{"formula": "tetragonal lead(II) titanate", "case": "vanadium on the Ti site, 12.5% V", "xc": "r²SCAN", "total spin moment m_s of the cell [μB]": 1}
{"formula": "cadmium metatitanate", "sg": "Pmc2₁", "case": "V_Ti⁰ defect, 40-atom cell", "xc": "LDA", "total spin moment m_s of the cell [μB]": 4.001, "maximum spin magnetic moment on a single atom [μB]": 0.640}
{"formula": "trigonal potassium germanium fluoride", "case": "V_F⁰ defect, 27-atom cell", "xc": "PBEsol", "total spin moment m_s of the cell [μB]": 1}
{"formula": "Al₇As₄P₃", "sg": "R3m", "case": "V_As⁰ defect (site 4 of 4), 42-atom cell", "xc": "rev-vdW-DF2", "remark": "doubtful", "total spin moment m_s of the cell [μB]": 0.111, "maximum spin magnetic moment on a single atom [μB]": 0.006}
{"formula": "BaLi₂MnO₈V₂", "sg": "P3̄", "case": "v_O⁰ defect (4-fold site), 42-atom cell", "xc": "r²SCAN", "total spin moment m_s of the cell [μB]": 15, "maximum spin magnetic moment on a single atom [μB]": 4.267}
{"formula": "MnB2GeO6", "sg": "R-3", "case": "Si substituting for B, 1 in 8", "xc": "r²SCAN", "total spin moment m_s of the cell [μB]": 19, "maximum spin magnetic moment on a single atom [μB]": 4.353}
{"formula": "As₃Cd₂PSi₂", "sg": "C2", "case": "Ge_P defect, 1 in 4", "xc": "PBEsol", "remark": "doubtful: the moment doesn't fit the electron count, so bands are partly filled on this k-mesh", "total spin moment m_s of the cell [μB]": 0.557, "maximum spin magnetic moment on a single atom [μB]": 0.100}
{"formula": "MgN₄WZn₂", "sg": "I4̄2m", "case": "Sb_Mg defect, 1 in 5", "xc": "PBEsol+U", "total spin moment m_s of the cell [μB]": 0.999, "maximum spin magnetic moment on a single atom [μB]": 0.183}